| Crystal | Space group | System | Theory | Remark | Result |
|---|---|---|---|---|---|
| zinc-blende GaAs | F-43m | Sb on Ga's site, charge +2, atom: Ga with 4 As at 2.44 to 2.50 Å, 4.1 Å from the defect | r2SCAN ΔSCF | such values missed their lab check, which had only other elements; one k-point can split like atoms by about 0.3 eV | change in gallium 2p binding energy from its perfect-crystal value 0.52 eV; initial-state Ga 2p binding-energy shift with respect to the pristine crystal 0.53 eV; screening contribution to the Ga 2p binding-energy shift with respect to the pristine crystal -0.01 eV |
| amorphous InGa3Zn2O8 with an amorphous HfO2 overlayer | - | Ga atom (bonded to 4 O at 1.79 to 1.85 Å; 3.1 Å from the defect's centre; 2.1 Å into the amorphous InGa3Zn2O8 from the interface) at C on O's site with added H (charge +3; 0.7 Å into the amorphous InGa3Zn2O8 from the interface) in a stack | PBEsol ΔSCF on HSE06 geometries | atoms' shifts narrowly missed their lab check; one small model of the interface; includes a wider rearrangement of the stack; atoms move off their sites; a lower structure may be missing | Ga 2p BE shift vs. the same atom without the defect 0.69 eV; initial-state component of the Ga 2p CLS vs. the same atom in the defect-free cell 0.71 eV; contribution of final-state screening to the gallium 2p XPS shift compared with the same atom without the defect -0.02 eV |
| amorphous 1:3:6 indium-gallium-zinc oxide | - | random atom, pristine | r2SCAN ΔSCF | not checked against measurements; a learned potential made the glass | avg. ΔBE(Ga 2p) (8 sites, vs. mean Ga BE of the defect-free film) -0.06 eV; lowest Ga 2p core-level shift among 8 sites, relative to the mean Ga 2p binding energy of the defect-free film -0.35 eV; highest of 8 site-resolved gallium 2p binding-energy shifts, with the gallium mean in the defect-free film taken as zero 0.36 eV; site-to-site variation (1σ) in the Ga 2p core-level shift across 8 sites 0.22 eV; avg. ΔBE(In 3d) (8 sites, vs. mean In BE of the defect-free film) 0.09 eV; lowest In 3d core-level shift among 8 sites, relative to the mean In 3d binding energy of the defect-free film -0.15 eV |
| β-Ga2O3 | C2/m | Hf on Ga's site, charge +1, on the Ga site with 6 O at 1.94 to 2.07 Å, atom: Ga with 6 O at 1.92 to 2.13 Å, 3.1 Å from the defect | PBEsol ΔSCF on r2SCAN geometries | such values missed their lab check, which had only other elements | Ga 2p binding energy shift with respect to the corresponding site in the pristine bulk 0.46 eV; Ga 2p BE shift referenced to the mean over Ga sites in the pristine host 0.39 eV |
| non-crystalline In-Ga oxide of metal composition In:Ga = 1:1 | - | nearest metal to an H on metal at an O vacancy holding one H (charge -1; with two electrons trapped on metals) | r2SCAN ΔSCF | not checked against measurements; a learned potential made the glass; without the cell's charged background, about 0.2 eV higher per unit of positive charge; some sites may ionize in a larger cell; most sites are probably less stable than at charge +1 | mean Ga 2p core-level binding-energy shift over 7 Ga sites (relative to the Ga mean in the defect-free film) -0.09 eV; Ga 2p CLS (min. of 7 Ga sites, site BE minus average Ga BE in the defect-free film) -0.35 eV; Ga 2p core-level binding energy shift relative to the Ga average in the defect-free film (maximum over 7 sites where the atom is Ga) 0.10 eV |
| Si3N4 on the polar faces of Al0.25Ga0.75N | - | Ga atom (bonded to 4 N at 1.93 to 1.96 Å; 0.8 Å into the Al0.25Ga0.75N from the interface at the metal face (0001) of Al0.25Ga0.75N) in a stack | HSE06 ΔSCF | atoms' shifts narrowly missed their lab check; one small model of the interface | ΔBE(Ga 2p) vs. the Al0.25Ga0.75N interior mean 0.10 eV |
| InGaZnO4 (amorphous, low density, 5.53 g/cm³) | - | Ga atom (neighbours O at 1.84, 1.87 and 1.87 Å; H at 1.56 Å; nearest metal Zn at 3.14 Å; 1.56 Å from the defect) at an O vacancy holding one H (charge -1; as H on metal; the missing O was bonded to 1 In and 2 Ga; nearest metals Ga at 1.6 Å, In at 2.3 Å, Ga at 2.6 Å, Zn at 3.5 Å and Ga at 3.5 Å) | HSE06 ΔSCF on r2SCAN geometries | not checked against measurements; a learned potential made the glass; metals trap two of the electrons, and in HSE06 such forms are almost never as stable as charge +1; includes a lasting rearrangement of the glass; without the cell's charged background, about 0.2 eV higher per unit of positive charge | XPS chemical shift ΔEb of the Ga 2p level relative to its mean in the defect-free film 0.03 eV |
| non-crystalline In-Ga oxide of metal composition In:Ga = 3:1 | - | Ga atom (neighbours O at 1.91, 1.91, 1.92 and 1.93 Å; H at 1.68 Å; nearest metal Ga at 3.21 Å; 1.68 Å from the defect) at interstitial H (charge -1; as H on metal; nearest metals Ga at 1.7 Å, In at 1.7 Å, Ga at 2.6 Å, In at 2.9 Å and In at 3.4 Å) | LAK ΔSCF on r2SCAN geometries | not checked against measurements; a learned potential made the glass; usually not the lowest form at this charge; includes a lasting rearrangement of the glass; without the cell's charged background, about 0.2 eV higher per unit of positive charge | XPS chemical shift ΔEb of the Ga 2p level relative to its mean in the defect-free film -0.28 eV |
| non-crystalline Ga-Zn oxide of metal composition Ga:Zn = 1:5 | - | Ga atom (with a share of the trapped electrons; neighbours O at 1.81, 1.87 and 1.90 Å; nearest metal Zn at 2.40 Å; 4.15 Å from the defect) at interstitial H (charge -1; as a hydroxyl; nearest metals Zn at 2.2 Å, Ga at 2.3 Å, Zn at 2.5 Å, Zn at 2.6 Å and Zn at 2.7 Å) | LAK ΔSCF on r2SCAN geometries | not checked against measurements; a learned potential made the glass; metals trap two of the electrons, and in HSE06 such forms are almost never as stable as charge +1; includes a lasting rearrangement of the glass; without the cell's charged background, about 0.2 eV higher per unit of positive charge | XPS chemical shift ΔEb of the Ga 2p level relative to its mean in the defect-free film -1.06 eV |
| amorphous 3:1:1 indium-gallium-zinc oxide | - | Ga atom (with a share of the trapped electrons; neighbours O at 1.91, 1.93, 2.06 and 2.23 Å; nearest metal In at 2.68 Å; 1.56 Å from the defect) at an O vacancy (charge 0; the missing O was bonded to 1 In and 2 Ga; nearest metals Ga at 1.6 Å, In at 1.7 Å, Ga at 2.4 Å, Zn at 2.6 Å and In at 3.4 Å) | r2SCAN ΔSCF | not checked against measurements; a learned potential made the glass | XPS chemical shift ΔEb of the Ga 2p level relative to its mean in the defect-free film 0.01 eV |
| amorphous HfO2 on amorphous InGaZn4O7 | - | Ga atom (bonded to 3 O at 1.86 to 1.90 Å and 1 N at 1.96 Å; bonded to the added N; 0.3 Å into the amorphous InGaZn4O7 from the interface) at an O vacancy with added NH (charge +4; 0.4 Å into the amorphous InGaZn4O7 from the interface) in a stack | HSE06 ΔSCF | atoms' shifts narrowly missed their lab check; one small model of the interface; includes a wider rearrangement of the stack; atoms move off their sites; the passivant doesn't stay bonded at the defect | Ga 2p BE shift vs. the same atom without the defect 0.66 eV |
| amorphous 1:2:1 indium-gallium-zinc oxide | - | Ga atom (neighbours O at 1.79, 1.86, 1.86 and 1.90 Å; nearest metal In at 3.11 Å), melt-quench model no. 1, without defects | r2SCAN ΔSCF | not checked against measurements; a learned potential made the glass | XPS chemical shift ΔEb of the Ga 2p level relative to its mean in the defect-free film 0.00 eV |
| amorphous In-Ga-Zn oxide (In:Ga:Zn = 1:3:2) | - | Ga atom (with a share of the trapped electrons; neighbours O at 1.87, 1.90 and 1.91 Å; nearest metal Ga at 2.49 Å; 4.19 Å from the defect) at interstitial H (charge -1; as a hydroxyl; nearest metals Zn at 2.3 Å, Ga at 2.4 Å, Ga at 2.4 Å, In at 2.8 Å and In at 3.2 Å) | HSE06 ΔSCF on r2SCAN geometries | not checked against measurements; a learned potential made the glass; metals trap two of the electrons, and in HSE06 such forms are almost never as stable as charge +1; includes a lasting rearrangement of the glass; without the cell's charged background, about 0.2 eV higher per unit of positive charge | XPS chemical shift ΔEb of the Ga 2p level relative to its mean in the defect-free film -0.34 eV |
| amorphous 2:1:2 indium-gallium-zinc oxide | - | Ga atom (neighbours O at 1.86, 1.89 and 1.90 Å; H at 1.53 Å; nearest metal In at 2.96 Å; 1.53 Å from the defect) at an O vacancy holding two H (charge 0; as two H on metals; the missing O was bonded to 3 In and 1 Ga; nearest metals Ga at 1.9 Å, In at 2.3 Å, In at 2.6 Å, In at 2.6 Å and Ga at 3.3 Å) | HSE06 ΔSCF on r2SCAN geometries | not checked against measurements; a learned potential made the glass | XPS chemical shift ΔEb of the Ga 2p level relative to its mean in the defect-free film 0.19 eV |
| amorphous In-Ga-Zn oxide (In:Ga:Zn = 2:3:1) | - | Ga atom (neighbours O at 1.82, 1.83 and 1.88 Å; H at 1.54 Å; nearest metal Ga at 2.95 Å; 1.54 Å from the defect) at an O vacancy holding one H (charge -1; as H on metal; the missing O was bonded to 1 In and 2 Ga; nearest metals Ga at 1.8 Å, Ga at 1.8 Å, In at 2.1 Å, Ga at 3.6 Å and Ga at 3.6 Å) | HSE06 ΔSCF on r2SCAN geometries | not checked against measurements; a learned potential made the glass; it may ionize in a larger cell; metals trap two of the electrons, and in HSE06 such forms are almost never as stable as charge +1; without the cell's charged background, about 0.2 eV higher per unit of positive charge | XPS chemical shift ΔEb of the Ga 2p level relative to its mean in the defect-free film -0.45 eV |
| wurtzite GaN | P6_3mc, No. 186 | nearest-neighbor As_{N}–P_{N} pair, charge 0, atom: Ga with 2 N at 1.91 Å, 1 P at 2.20 Å and 1 As at 2.25 Å, 2.2 Å from the defect | HSE06 ΔSCF on r2SCAN geometries | such values missed their lab check, which had only other elements | change in gallium 2p binding energy from its perfect-crystal value -0.33 eV |
| non-crystalline Ga-Zn oxide of metal composition Ga:Zn = 1:2 | - | nearest metal to an H on metal at an O vacancy holding one H (charge +1) | r2SCAN ΔSCF | not checked against measurements; a learned potential made the glass; without the cell's charged background, about 0.2 eV higher per unit of positive charge; some sites include a lasting rearrangement of the glass | mean Ga 2p core-level binding-energy shift over 4 Ga sites (relative to the Ga mean in the defect-free film) 0.08 eV; Ga 2p CLS (min. of 4 Ga sites, site BE minus average Ga BE in the defect-free film) -0.07 eV; Ga 2p core-level binding energy shift relative to the Ga average in the defect-free film (maximum over 4 sites where the atom is Ga) 0.23 eV |
| amorphous 2:1:1 indium-gallium-zinc oxide | - | Ga atom (neighbours O at 1.88, 1.89, 1.99 and 2.23 Å; H at 1.64 Å; nearest metal Zn at 2.93 Å; 1.64 Å from the defect) at an O vacancy holding one H (charge -1; as H on metal; the missing O was bonded to 1 In, 1 Ga and 1 Zn; nearest metals In at 2.2 Å, In at 2.6 Å, Ga at 3.3 Å, Zn at 3.6 Å and Ga at 3.8 Å) | HSE06 ΔSCF on r2SCAN geometries | not checked against measurements; a learned potential made the glass; it may ionize in a larger cell; metals trap two of the electrons, and in HSE06 such forms are almost never as stable as charge +1; includes a lasting rearrangement of the glass; without the cell's charged background, about 0.2 eV higher per unit of positive charge | XPS chemical shift ΔEb of the Ga 2p level relative to its mean in the defect-free film -0.51 eV |
| CuAu-type GaInAs2 | - | As_{i}, In and Ga in alternate (001) planes (the real alloy is mostly random), charge +1, atom: Ga with 3 As at 2.33 to 2.39 Å, part of the defect | r2SCAN ΔSCF | such values missed their lab check, which had only other elements; one k-point can split like atoms by about 0.3 eV | change in gallium 2p binding energy from its perfect-crystal value 0.42 eV; initial-state Ga 2p binding-energy shift with respect to the pristine crystal 0.51 eV; screening contribution to the Ga 2p binding-energy shift with respect to the pristine crystal -0.09 eV |
| amorphous Ga-Zn oxide (Ga:Zn = 5:1) | - | Ga atom (neighbours O at 1.85, 1.86 and 1.88 Å; H at 1.69 and 1.76 Å; nearest metal Ga at 2.86 Å; 1.64 Å from the defect) at an O vacancy holding two H (charge 0; as two H on metals; the missing O was bonded to 3 Ga; nearest metals Ga at 1.6 Å, Ga at 2.0 Å, Ga at 2.1 Å, Ga at 3.5 Å and Ga at 3.5 Å) | r2SCAN ΔSCF | not checked against measurements; a learned potential made the glass | XPS chemical shift ΔEb of the Ga 2p level relative to its mean in the defect-free film 0.14 eV |
| non-crystalline In-Ga oxide of metal composition In:Ga = 1:5 | - | Ga atom (neighbours O at 1.86, 1.89, 1.98 and 2.03 Å; H at 1.69 Å; nearest metal Ga at 2.96 Å; 1.69 Å from the defect) at an O vacancy holding one H (charge +1; as H on metal; the missing O was bonded to 1 In and 3 Ga; nearest metals Ga at 2.0 Å, In at 2.3 Å, Ga at 2.4 Å, Ga at 2.9 Å and In at 3.6 Å) | r2SCAN ΔSCF | not checked against measurements; a learned potential made the glass; without the cell's charged background, about 0.2 eV higher per unit of positive charge | XPS chemical shift ΔEb of the Ga 2p level relative to its mean in the defect-free film -0.11 eV |
| SiO2 film on the GaN(1-100) substrate | - | Ga atom (bonded to 4 N at 1.94 to 1.98 Å; 1.6 Å into the GaN from the interface) in a stack | r2SCAN ΔSCF on HSE06 geometries | atoms' shifts narrowly missed their lab check; one small model of the interface | ΔBE(Ga 2p) vs. the GaN interior mean 0.42 eV |